Task: estimate the r2SCAN meta-GGA result for IrGa (P2₁3).
Answer: states at the Fermi level per eV per atom of its element (Ir 5d) 0.50, states at the Fermi level per eV per atom of its element (Ga 4s) 0.013 and states at the Fermi level per eV per atom of its element (Ga 4p) 0.11

Q: What does r2SCAN meta-GGA give for Sc₆Ge₂AsS₃ (C2/m)?
A: The plasma frequency is 3.34 eV, the rms Fermi velocity is 6.32 ×10⁵ m/s, the resistivity times mean free path is 28.8 ×10⁻¹⁶ Ω m², the lowest plasma frequency is 3.10 eV, the highest plasma frequency is 3.47 eV and the resistivity times mean free path along best axis is 26.0 ×10⁻¹⁶ Ω m².

Q: What does r2SCAN+rVV10 give for CaCu₂F₁₂ (P4̄m2)?
A: The field gradient Vzz (Ca) is -0.37 ×10²¹ V/m², the field gradient's asymmetry (Ca) is 0.00, the quadrupole coupling size (Ca) is 0.362 MHz, the highest NQR line (Ca) is 0.077 MHz, the field gradient Vzz (Cu) is 1.05 ×10²¹ V/m² and the field gradient's asymmetry (Cu) is 0.31.

Task: estimate the r2SCAN meta-GGA result for PdAu₆Al₂ (C2/m).
Answer: nearest neighbours (Au–Al) 2.58 Å and nearest neighbours (Pd–Al) 2.66 Å